α-cristobalite SiO2(101) with 4.9 single silanols per nm², reaction O-SiH3* + tBuOH → O-SiH2(OtBu)* + H2 (co-reactant's ligand exchange; following O-H* + SiH3(NiPr2) → O-SiH3* + HNiPr2; the grafted Si is bonded to one O of the surface), 1.63 nm² cell; r²SCAN+rVV10 (remark: charges from the smooth valence density); Bader charge on the reacting Si atom in the transition state 2.90 e
(0001)-oriented beta-Si₃N₄ with surface concentrations of 6.0 NH₂/nm2 and 6.0 NH/nm2, reaction N-SiH(NH2)2* + NH3 → N-Si(NH2)3* + H2 (co-reactant's ligand exchange; following N-H* + SiH2Cl2 → N-SiH2Cl* + HCl and then N-SiH2Cl* + NH3 → N-SiH2(NH2)* + HCl and then N-SiH2(NH2)* + NH3 → N-SiH(NH2)2* + H2; the grafted Si is bonded to one NH of the surface), slab area 1.50 nm² per cell; r²SCAN+rVV10 (remark: charges from the smooth valence density); Bader charge on the reacting Si atom in the transition state 3.06 e; Bader charge on the reacting N atom in the transition state -1.55 e